Computed values

Zr2TaRh (space group P4/mmm), (110) surface, 9.3 Å film by r2SCAN+rVV10 -> work function φ 4.12 eV
Zr2TaMoC4(11-20) surface (space group R3m), 4.8 Å thick film by GGA-PBEsol -> work function φ 3.78 eV
Zr8C3N2(110) surface (space group C2/m), 11.1 Å thick film by HSE -> work function φ 3.10 eV
Ni3Sn-type Ti3In(10-10) surface, 5.1 Å thick film by GGA-PBEsol -> work function φ 4.00 eV
Mg2CuNiGe2 (space group Ibam), (010) surface, 6.2 Å film by r2SCAN+rVV10 -> work function φ 3.68 eV
NbVC(010) surface (space group C2/m), 7.5 Å thick film by GGA-PBEsol -> work function φ 3.54 eV
CoIn2(100) surface (space group Fddd), 3.9 Å thick film by HSE -> work function φ 4.12 eV
WPd2(100) surface (space group Immm), 5.5 Å thick film by r²SCAN -> work function φ 4.71 eV
Bi2AsTe(10-10) surface (space group R-3m), 6.5 Å thick film by v2-sregTM -> work function φ 4.37 eV
PdCuAl2(110) surface (space group Fm-3m), 8.5 Å thick film by GGA-PBEsol -> work function φ 4.75 eV
CaPt2Ga2 (space group I4/mmm), (100) surface, 6.1 Å film by GGA-PBEsol -> work function φ 3.91 eV
HfFe4Ge2(100) surface (space group P4_2/mnm), 6.9 Å thick film by HSE12s (remark: doubtful: the cells may be in different spin or electronic states, so their differences needn't come from the stated change) -> work function φ 4.49 eV